Cd3HgS2Se2 in R3m, +3.38% shear strain between [0001] and [11-20]; Stillinger-Weber (force field); minimum optical phonon frequency ω_min at the Γ point (imaginary modes negative) 43.55 cm^-1
Pb5S2Se3 in R3m; PET-OMAD-S (machine-learned potential) (remark: without LO-TO splitting); highest optical phonon frequency at Γ 238 cm^-1
Ag2ScAlO4 in #164, (1,1) superlattice; WC; theoretical VBM–CBM gap 1.55 eV
Ti3O in #167, keeping the Zr3O lattice; PET-MAD-S 1.6 (machine-learned potential) (remark: without LO-TO splitting); highest optical phonon frequency at Γ 291 cm^-1